Simulation summary

Crystal; Symmetry; Method; Result
LaRhGa₄; No. 63; DFT-r2SCAN; "principal component of the electric field gradient at the lanthanum site 6.90 ×10²¹ V/m²; lanthanum electric field gradient (EFG) asymmetry parameter 0.56; magnitude of e²qQ/h at the La site 34.4 MHz; highest pure quadrupole resonance frequency of lanthanum 7.13 MHz; principal component of the electric field gradient at the rhodium site 3.13 ×10²¹ V/m²; rhodium electric field gradient (EFG) asymmetry parameter 0.12"
TlIrCl6; R-3m; r2SCAN+rVV10; "principal component of the electric field gradient at the thallium site -15.7 ×10²¹ V/m²; thallium electric field gradient (EFG) asymmetry parameter 0.00; principal component of the electric field gradient at the chlorine site -19.2 ×10²¹ V/m²; chlorine electric field gradient (EFG) asymmetry parameter 0.59; magnitude of e²qQ/h at the Cl site 37.9 MHz; highest pure quadrupole resonance frequency of chlorine 20.0 MHz"
Ba₂Au₇Bi; No. 115; DFT-r2SCAN; "principal component of the electric field gradient at the barium site 3.76 ×10²¹ V/m²; barium electric field gradient (EFG) asymmetry parameter 0.21; magnitude of e²qQ/h at the Ba site 21.5 MHz; highest pure quadrupole resonance frequency of barium 10.8 MHz; principal component of the electric field gradient at the bismuth site -53.3 ×10²¹ V/m²; bismuth electric field gradient (EFG) asymmetry parameter 0.00"
CaAuZnGe₂; No. 119; DFT-r2SCAN; "principal component of the electric field gradient at the calcium site 0.29 ×10²¹ V/m²; calcium electric field gradient (EFG) asymmetry parameter 0.00; magnitude of e²qQ/h at the Ca site 0.288 MHz; highest pure quadrupole resonance frequency of calcium 0.062 MHz; principal component of the electric field gradient at the zinc site -2.92 ×10²¹ V/m²; zinc electric field gradient (EFG) asymmetry parameter 0.00"
Na₃Er₂SbTe₆; No. 12; r2SCAN+rVV10; "principal component of the electric field gradient at the antimony site -3.26 ×10²¹ V/m²; antimony electric field gradient (EFG) asymmetry parameter 0.02; magnitude of e²qQ/h at the Sb site 42.8 MHz; highest pure quadrupole resonance frequency of antimony 12.8 MHz"
YNiPtGa; P63mc; DFT-r2SCAN; "principal component of the electric field gradient at the yttrium site -6.18 ×10²¹ V/m²; yttrium electric field gradient (EFG) asymmetry parameter 0.00; principal component of the electric field gradient at the nickel site -1.20 ×10²¹ V/m²; nickel electric field gradient (EFG) asymmetry parameter 0.00; magnitude of e²qQ/h at the Ni site 4.70 MHz; highest pure quadrupole resonance frequency of nickel 2.35 MHz"
TiNbCP; No. 186; DFT-r2SCAN; "principal component of the electric field gradient at the titanium site 0.17 ×10²¹ V/m²; titanium electric field gradient (EFG) asymmetry parameter 0.00; magnitude of e²qQ/h at the Ti site 1.01 MHz; highest pure quadrupole resonance frequency of titanium 0.217 MHz; principal component of the electric field gradient at the niobium site -2.11 ×10²¹ V/m²; niobium electric field gradient (EFG) asymmetry parameter 0.00"
Ti₄Mo₃Ga; No. 47; DFT-r2SCAN; "principal component of the electric field gradient at the gallium site 3.58 ×10²¹ V/m²; gallium electric field gradient (EFG) asymmetry parameter 0.28; magnitude of e²qQ/h at the Ga site 14.8 MHz; highest pure quadrupole resonance frequency of gallium 7.49 MHz"
ordered ScSe₀.₅S₀.₅; No. 166; DFT-r2SCAN; "principal component of the electric field gradient at the sulfur site -0.77 ×10²¹ V/m²; sulfur electric field gradient (EFG) asymmetry parameter 0.00; magnitude of e²qQ/h at the S site 1.30 MHz; highest pure quadrupole resonance frequency of sulfur 0.650 MHz"
Rh₃Se₈; No. 148; DFT-r2SCAN; "principal component of the electric field gradient at the rhodium site -3.67 ×10²¹ V/m²; rhodium electric field gradient (EFG) asymmetry parameter 0.70"
Ba2Pd2Au; Immm; DFT-r2SCAN; "principal component of the electric field gradient at the barium site 7.28 ×10²¹ V/m²; barium electric field gradient (EFG) asymmetry parameter 0.73; magnitude of e²qQ/h at the Ba site 41.6 MHz; highest pure quadrupole resonance frequency of barium 22.5 MHz; principal component of the electric field gradient at the palladium site 14.7 ×10²¹ V/m²; palladium electric field gradient (EFG) asymmetry parameter 0.46"
ordered Cs₀.₇₅K₀.₂₅H; No. 65; r2SCAN+rVV10; "principal component of the electric field gradient at the potassium site 0.54 ×10²¹ V/m²; potassium electric field gradient (EFG) asymmetry parameter 0.79; magnitude of e²qQ/h at the K site 0.791 MHz; highest pure quadrupole resonance frequency of potassium 0.435 MHz"
Sc₆Ga₂CN; No. 225; DFT-r2SCAN; principal component of the electric field gradient at the nitrogen site 0.00 ×10²¹ V/m²
Fe₅B₂; No. 65; DFT-r2SCAN; "principal component of the electric field gradient at the boron site 0.33 ×10²¹ V/m²; boron electric field gradient (EFG) asymmetry parameter 0.65; magnitude of e²qQ/h at the B site 0.320 MHz; highest pure quadrupole resonance frequency of boron 0.171 MHz"
AuSn; No. 139; DFT-r2SCAN; "principal component of the electric field gradient at the tin site 2.08 ×10²¹ V/m²; tin electric field gradient (EFG) asymmetry parameter 0.79"
KBaTaO₄; No. 107; DFT-r2SCAN; "principal component of the electric field gradient at the potassium site -0.03 ×10²¹ V/m²; potassium electric field gradient (EFG) asymmetry parameter 0.00; magnitude of e²qQ/h at the K site 0.044 MHz; highest pure quadrupole resonance frequency of potassium 0.022 MHz; principal component of the electric field gradient at the barium site -3.42 ×10²¹ V/m²; barium electric field gradient (EFG) asymmetry parameter 0.00"
Pd₂InSn; No. 59; DFT-r2SCAN; "principal component of the electric field gradient at the palladium site -9.82 ×10²¹ V/m²; palladium electric field gradient (EFG) asymmetry parameter 0.07; magnitude of e²qQ/h at the Pd site 157 MHz; highest pure quadrupole resonance frequency of palladium 47.0 MHz; principal component of the electric field gradient at the indium site 7.26 ×10²¹ V/m²; indium electric field gradient (EFG) asymmetry parameter 0.15"
HfZr3N4; R-3m; DFT-r2SCAN; "principal component of the electric field gradient at the hafnium site 1.96 ×10²¹ V/m²; hafnium electric field gradient (EFG) asymmetry parameter 0.00; magnitude of e²qQ/h at the Hf site 160 MHz; highest pure quadrupole resonance frequency of hafnium 34.3 MHz"
Rh₆PtCu; No. 12; DFT-r2SCAN; "principal component of the electric field gradient at the copper site 0.67 ×10²¹ V/m²; copper electric field gradient (EFG) asymmetry parameter 0.65; magnitude of e²qQ/h at the Cu site 3.55 MHz; highest pure quadrupole resonance frequency of copper 1.90 MHz"
SrPdGa₆; No. 123; DFT-r2SCAN; "principal component of the electric field gradient at the strontium site 2.16 ×10²¹ V/m²; strontium electric field gradient (EFG) asymmetry parameter 0.00; magnitude of e²qQ/h at the Sr site 15.9 MHz; highest pure quadrupole resonance frequency of strontium 2.65 MHz; principal component of the electric field gradient at the palladium site 1.51 ×10²¹ V/m²; palladium electric field gradient (EFG) asymmetry parameter 0.00"
Sr2PdIrO6; C2/m; DFT-r2SCAN; "principal component of the electric field gradient at the strontium site -7.90 ×10²¹ V/m²; strontium electric field gradient (EFG) asymmetry parameter 0.55; magnitude of e²qQ/h at the Sr site 58.3 MHz; highest pure quadrupole resonance frequency of strontium 9.46 MHz"
Au₂SbSe; No. 8; DFT-r2SCAN; "principal component of the electric field gradient at the antimony site 25.4 ×10²¹ V/m²; antimony electric field gradient (EFG) asymmetry parameter 0.29; magnitude of e²qQ/h at the Sb site 334 MHz; highest pure quadrupole resonance frequency of antimony 98.6 MHz; principal component of the electric field gradient at the selenium site 10.3 ×10²¹ V/m²; selenium electric field gradient (EFG) asymmetry parameter 0.68"
Rb₅InI₆; No. 12; r2SCAN+rVV10; "principal component of the electric field gradient at the indium site -0.071 ×10²¹ V/m²; indium electric field gradient (EFG) asymmetry parameter 0.22; magnitude of e²qQ/h at the In site 1.32 MHz; highest pure quadrupole resonance frequency of indium 0.219 MHz"
K₃SiSe₃; No. 12; r2SCAN+rVV10; "principal component of the electric field gradient at the silicon site -2.67 ×10²¹ V/m²; silicon electric field gradient (EFG) asymmetry parameter 0.02"